Crystal	Symmetry	Case	Functional	Remark	Result
β-Si<sub>3</sub>N<sub>4</sub>(10-10) with a mixed termination of 4.5 NH<sub>2</sub> nm⁻² and 4.5 NH nm⁻²	-	etch step (*N)3Si(NH2) + HF(g) + H2O(g) → (*N)2SiF(NH2) + *NH + H2O(g) (HF breaking the Si-N back bond, with H2O as the proton's relay), cell area 1.32 nm²	HSE06-D3(BJ)//r2SCAN+rVV10	-	computed gap of the thin slab with its surface states (before the step) 4.68 eV; highest occupied level of the slab (before the step, relative to vacuum) -5.51 eV; lowest unoccupied level of the slab (before the step, relative to vacuum) -0.84 eV; computed gap of the thin slab with its surface states (after the step, with any gaseous product gone) 4.84 eV; highest occupied level of the slab (after the step, with any gaseous product gone, relative to vacuum) -5.66 eV; lowest unoccupied level of the slab (after the step, with any gaseous product gone, relative to vacuum) -0.82 eV
amorphous In-Ga-Zn oxide (In:Ga:Zn = 1:1:2)	-	O vacancy holding one H (charge 0; as H on metal; the missing O was bonded to 2 Ga and 1 Zn; nearest metals Ga at 1.5 Å, Zn at 2.0 Å, In at 3.0 Å, Zn at 3.2 Å and Zn at 3.3 Å)	LAK on r2SCAN geometries	not checked against measurements; a learned potential made the glass; this form is never the stable one in HSE06	standard deviation of the whole ESR pattern from In, Ga and H hyperfine splittings 140.3 mT; standard deviation of the whole ESR pattern from In, Ga and H hyperfine splittings (without the nucleus that adds most) 10.2 mT; participation ratio of the spin (as a share of a cell of about 160 atoms) 0.028
α-Al2O3	R-3c	Si on Al's site next to Zn on Al's site, in its lowest form at each charge	HSE06	not checked against measurements	relaxation volume (charge +1, Fermi level at the valence band top) 1.7 Å³; relaxation volume (charge +1, Fermi level at the conduction band bottom) 9.9 Å³
a-In–Ga–Zn–O with cation ratio In:Ga:Zn = 3:2:1	-	O atom (bonded to 3 In and 1 Zn at 2.03 to 2.22 Å), quenched structure 5, no defects	HSE06 on r2SCAN geometries	such values missed their lab check; a learned potential made the glass	quadrupole coupling C_Q of ¹⁷O -2.39 MHz
aqueous [Ba(NO<sub>3</sub>)(OH)(H<sub>2</sub>O)<sub>7</sub>] complex	-	roughly tricapped trigonal prismatic, singlet, ligand bound by 1 O; ligand, in any protonation state: nitrate	ωB97M-V/SMD//B3LYP-D4 with 12 explicit outer waters	-	total intrinsic atomic orbital charge on the outer waters 0.03 e
a-GaZnO (Ga:Zn = 1:2)	-	O atom (bonded to 4 Zn at 1.92 to 2.10 Å), quenched structure 6, no defects	r2SCAN	such values missed their lab check; a learned potential made the glass	quadrupole coupling C_Q of ¹⁷O 3.73 MHz; field-gradient asymmetry η 0.41
As-vacancy defect near the interface of pseudomorphically strained In<sub>0.5</sub>Ga<sub>0.5</sub>As on InP(001)	-	distance into In<sub>0.5</sub>Ga<sub>0.5</sub>As from interface 1: 6.6 Å, first coordination shell of 2 Ga and 2 In	HSE06	one site in one model; one charge is only metastable; this method missed its lab check; includes rebonding	mass-weighted displacement ΔQ between the charge states (+3/+1) 18.2 amu^½ Å
single Y atom inserted into the a-Si:H network at 10 at.% H	-	charge state +3, E<sub>F</sub> at midgap, averaged over the lowest-energy site of each cell	DD-PBE0 on r2SCAN geometries	not checked against measurements; a learned potential made the glass; the glass settled further in some cells	solution energy (against a free Y atom) -4.21 eV
Se-substituted AlN (P63mc, N-site dopant fraction 2.78%, dopant concentration 1.3×10²¹ cm⁻³)	-	neutral dopant superlattice, lattice fixed at the undoped r2SCAN value, C<sub>s</sub> site, without SOC	TASK on r2SCAN geometries	not checked against measurements; other states lie between the host-like edges	computed gap between the doped cell's filled and empty bands (at the sampled k-points) 1.500 eV
a bilayer of MoSiGeN4 (N-Si-N-Mo-N-Ge-N from the bottom) in AbBcBbA CaAbAaC stacking	-	sites lettered from the bottom, anions in capitals	optB86b-vdW	not checked against measurements	energy relative to AbBcBbA BcCaCcB stacking -5.63 meV per unit cell; interlayer spacing between the facing atomic planes 2.906 Å; electrostatic potential step (vacuum above minus below) -1198.7 mV; interlayer shear mode of rigid layers 17.9 cm-1; interlayer breathing mode of rigid layers 29.8 cm-1
elementary step cyclo[CCH<sub>2</sub>CH<sub>2</sub>CHCCHCH<sub>2</sub>CH]* + O* -> cyclo[CCHCH<sub>2</sub>CHCCHCH<sub>2</sub>CH]* + OH* on the Pt(111) surface	-	-	harmonic transition-state theory on optB88-vdW//rev-vdW-DF2	the same calculation in rev-vdW-DF2 missed its lab check on barriers	log10 of the forward rate constant in s⁻¹ (200 °C, per site at unit coverages) -0.5; log10 of the forward rate constant in s⁻¹ (300 °C, per site at unit coverages) 1.9; log10 of the forward rate constant in s⁻¹ (400 °C, per site at unit coverages) 3.6; log10 of the backward rate constant in s⁻¹ (300 °C, per site at unit coverages) 1.7
gas-phase proton-transfer reaction Mo(OH)F<sub>5</sub> + H<sub>2</sub>O → Mo(OH)<sub>2</sub>F<sub>4</sub> + HF	-	-	ωB97X-D3(BJ)	-	Mo-O distance (new bond in the first product) 1.83 Å; Mo-O Mayer bond order (new bond in the first product) 1.19; Hirshfeld charge on the Mo in the first product 1.09 e; H-F distance (new bond in the second product) 0.93 Å; H-F Mayer bond order (new bond in the second product) 0.97
gaseous Si(CF3)	-	name: (trifluoromethyl)silicon	G0W0@ωB97X-D3(BJ)//ωB97X-D3(BJ)	not checked against measurements	binding energy of occupied level 7 (counted from the highest, with levels of like energy grouped) 15.7 eV; binding energy of occupied level 8 (counted from the highest, with levels of like energy grouped) 16.7 eV; binding energy of occupied level 9 (counted from the highest, with levels of like energy grouped) 19.8 eV; binding energy of occupied level 10 (counted from the highest, with levels of like energy grouped) 19.9 eV; binding energy of occupied level 11 (counted from the highest, with levels of like energy grouped) 23.3 eV; binding energy of occupied level 12 (counted from the highest, with levels of like energy grouped) 37.9 eV
AlN (P63mc) with Si on 2.78% of the Al sites (1.3×10²¹ cm⁻³)	-	periodic array of neutral dopants, at the undoped r2SCAN lattice, site symmetry m, no spin-orbit coupling	r2SCAN	not checked against measurements; another form is close in energy, and other methods may prefer it	shift of the valence band edge on doping (aligned at the host's cores) -0.026 eV; spectral weight kept by the valence band edge 98 %; share of the valence band edge on Si 0.2 %; spin splitting of the valence band edge (minority minus majority) 0.010 eV
clean Ir(111) surface	-	band of the O-C stretch of CH3 bonded to O (one mode per cell) at the reacting site before the step OMe* + H* → MeOH (earlier: MeOH dissociates at a bond to H), 1.0 nm² surface cell	rev-vdW-DF2	-	mean length of the stretching bonds 1.400 Å
aminated monoclinic HfO2(001), with 3.8 bridging NH2 and 3.8 bridging OH per nm²	-	surface Hf atom (bonded to 5 O and N, and to O of the adsorbate; 1.3 Å below the adsorbate-free surface's top heavy atom) beside reacted W(CO)6 (turned into C6H2NO6W (with NH2 from the slab, on Hf)), coverage 0.95 per nm²	r2SCAN ΔSCF on r2SCAN+rVV10 geometries	its lab check passed, but had no case like this; the surface is metastable, as it has a lower form; other products may be lower; less sure for a transition metal in a compound	core-level Hf 4f7/2 binding-energy shift (relative to the substrate's own line) -0.16 eV; initial-state part of the Hf 4f7/2 shift (relative to the substrate's own line) -0.28 eV; final-state (screening) part of the Hf 4f7/2 shift (relative to the substrate's own line) 0.12 eV
rhombohedral GeTe	R3m	polar rhombohedral, shear system (0001)[-12-10], other five stress components relaxed	r2SCAN	-	shear modulus (at small strain) 18.2 GPa
a-In–Ga–Zn–O with cation ratio In:Ga:Zn = 3:1:2	-	O atom (bonded to 2 In and 2 Zn; 2.87 Å from the defect) at an O vacancy holding one H (charge -1; as H on metal; the missing O was bonded to 3 In; nearest metals In at 1.9 Å, In at 2.2 Å, In at 2.2 Å, Zn at 3.5 Å and Zn at 3.5 Å)	HSE06 on r2SCAN geometries	such values missed their lab check; a learned potential made the glass; it may ionize in a larger cell; metals trap two of the electrons, and in HSE06 such forms are almost never as stable as charge +1; includes a lasting rearrangement of the glass	quadrupole coupling C_Q of ¹⁷O 1.66 MHz
the second transition state in the aqueous cleavage of the Si-H bond of Si(SiH3)2(OH)-H (a cluster model of silicon) by F⁻ with NH4⁺	-	3 further explicit waters, etchant at 1 mol/L, its parts already together, associative path; at this point: Si-H breaks and H transfer	B3LYP-D4/C-PCM	-	Si-H distance (bond to the leaving group) 1.953 Å; magnitude of the imaginary frequency 916 cm-1
a-InZnO (In:Zn = 2:1)	-	O atom (bonded to 1 In and 3 Zn; 3.95 Å from the defect) at interstitial H (charge +1; as a hydroxyl; nearest metals Zn at 2.4 Å, In at 2.8 Å, In at 2.8 Å, In at 2.9 Å and In at 3.2 Å)	r2SCAN	not checked against measurements; a learned potential made the glass; without the cell's charged background, about 0.2 eV higher per unit of positive charge; with the core hole its sign may differ	initial-state O 1s binding-energy shift (relative to its element's mean in the defect-free film) 0.08 eV; initial-state O 1s binding-energy shift (relative to the same atom without the defect) 0.07 eV
the aqueous cleavage of the Si-N bond of Si(NH2)F2-N(SiH3)2 (a cluster model of silicon nitride) by F⁻ with NH4⁺	-	3 further explicit waters, etchant at 1 mol/L, its parts already together, associative path	LC-ωPBE-D3(BJ)/SMD//B3LYP-D4	this method missed its lab check	Gibbs energy of the reactant complex relative to the separated reactants (25 °C) 25.2 kJ/mol; Gibbs energy of the first intermediate relative to the separated reactants (adduct, 25 °C) -3.6 kJ/mol; Gibbs energy of the second transition state relative to the separated reactants (H transfer, 25 °C) 4.7 kJ/mol; Gibbs energy of the second intermediate relative to the separated reactants (adduct, 25 °C) -3.4 kJ/mol; Gibbs energy of the third transition state relative to the separated reactants (Si-O forms and H transfer, 25 °C) 15.0 kJ/mol; Gibbs energy of the third intermediate relative to the separated reactants (adduct, 25 °C) -43.8 kJ/mol
orthorhombic Si<sub>2</sub>CN<sub>4</sub>	Aea2	point defect Sc<sub>C</sub>	r2SCAN with HSE06 band edges	less sure for a partly filled d or f shell; a charge may not be stable; the host's gap may be too narrow; this method missed its lab check	transition level above valence band (+2/+1) 1.60 eV; transition level below conduction band (+2/+1) 4.17 eV; transition level above valence band (+1/0) 1.67 eV; transition level below conduction band (+1/0) 4.11 eV
bare AlN(10-10)	-	C atom (in C9H17N2Zr; bonded to 3 H and N; one of 4 alike) of reacted ZrCp(NMe2)3 (split into C9H17N2Zr (on Al and N) and C2H6N (on Al)), coverage 0.59 per nm²	r2SCAN ΔSCF on r2SCAN+rVV10 geometries	its lab check passed, but had no case like this; other products may be lower	core-level C 1s binding energy (from the vacuum level of the adsorbate-free surface, calibrated to one measured line) 290.52 eV
reaction CuO(Cp)* → CuO* + (Cp)* on Cu(111)	-	-	harmonic transition-state theory on rev-vdW-DF2	this method missed its lab check on barriers	log10 of the forward rate constant in s⁻¹ (200 °C) 6.3; log10 of the forward rate constant in s⁻¹ (300 °C) 7.4; log10 of the forward rate constant in s⁻¹ (400 °C) 8.2; log10 of the backward rate constant in s⁻¹ (300 °C, per site at unit coverages) 10.3
orthorhombic titanium silicide TiSi<sub>2</sub>	Cmcm	point defect Ag<sub>Ti</sub>, chemical-potential range limited by precipitation of the pure elements or by vacancies forming spontaneously, without other compounds as competing phases	RPBE on r2SCAN geometries	not checked against measurements	solution energy (Ti-rich, Ag from bulk Ag) 4.11 eV; solution energy (Si-rich, Ag from bulk Ag) 2.73 eV
HfZrO4	Pc	Al on Zr's site next to interstitial H, net spin 1 μB at charge +1 and 0 μB at charge 0	HSE06	the same atoms are lower as another defect; the host also self-traps holes; from an extrapolated curve; such barriers missed their lab check, and real ones can be far lower	classical capture barrier from the configuration-coordinate curves (hole capture at charge 0) 0.15 eV; Marcus capture barrier (hole capture at charge 0) 0.18 eV
a Si dangling bond (backed by two N and one O) with B in place of the Si near the interface of Si2N2O on Si(001)	-	3.5 Å into the amorphous Si2N2O from interface 1	HSE06	one site in one model; shallow levels aren't counted	stable charge across the gap of Si 0.00 e
Si<sub>2</sub>Cl<sub>6</sub>(ads) → SiCl<sub>2</sub>SiCl<sub>3</sub>(ads) + Cl(ads) on Si-terminated PtSi(011), axes b < a < c, at an Pt precoverage of 17.7 nm⁻²	-	supercell area of 1.58 nm²	optB88-vdW//rev-vdW-DF2	the same calculation in rev-vdW-DF2 missed its lab check on clean surfaces' barriers	activation barrier from the adsorbed reactant 0.15 eV; energy of the transition state relative to the gas-phase reactant -0.78 eV
Ga<sub>2</sub>O<sub>3</sub> in the amorphous state	-	O atom (bonded to 3 Ga; 3.84 Å from the defect) at interstitial H (charge -1; as H on metal; nearest metals Ga at 1.5 Å, Ga at 2.5 Å, Ga at 2.8 Å, Ga at 3.0 Å and Ga at 3.2 Å)	HSE06 on r2SCAN geometries	such values missed their lab check; a learned potential made the glass; usually not the lowest form at this charge; includes a lasting rearrangement of the glass	quadrupole coupling C_Q of ¹⁷O 6.12 MHz
free-standing (111) slab of polar orthorhombic (Pca21) ZrO<sub>2</sub> with 6 cation layers	-	polar direction c, 46 Å² surface cell with 1 H⁺ attached to the negative face and 1 OH⁻ to the positive face	r2SCAN+rVV10	not checked against measurements	surface stress along the cell's 7.17 Å edge (positive if tensile) 5.06 N/m; surface stress perpendicular to the cell's 7.17 Å edge (positive if tensile) 2.75 N/m; magnitude of the shear surface stress along the cell's 7.17 Å edge 0.12 N/m
gaseous PtOF2	-	name: difluorooxoplatinum	G0W0@ωB97X-D3(BJ)//ωB97X-D3(BJ)	not checked against measurements	binding energy of occupied level 1 (counted from the highest, with levels of like energy grouped) 11.6 eV; binding energy of occupied level 2 (counted from the highest, with levels of like energy grouped) 12.0 eV; binding energy of occupied level 3 (counted from the highest, with levels of like energy grouped) 12.1 eV; binding energy of occupied level 4 (counted from the highest, with levels of like energy grouped) 12.6 eV; binding energy of occupied level 5 (counted from the highest, with levels of like energy grouped) 12.7 eV; binding energy of occupied level 6 (counted from the highest, with levels of like energy grouped) 13.3 eV
2H-MoTe<sub>2</sub>	-	point defect Au<sub>Mo</sub>	r2SCAN+rVV10	this charge state isn't settled	distance from the Au atom to its nearest neighbour, Te (charge +2) 2.75 Å; displacement of the Au atom from the lattice site (charge +2) 0.03 Å; distance from the Au atom to its nearest neighbour, Te (charge -2) 2.63 Å; displacement of the Au atom from the lattice site (charge -2) 0.82 Å